Computed values

With r2SCAN+D3(BJ), we obtain for NbMo₃S₄Se₄ (space group Pm, no. 6) a formation energy from the elements of -0.9 eV atom⁻¹. With PBE, we obtain for BTaO4 (space group I41/amd) a formation energy from the elements of -2.7 eV atom⁻¹.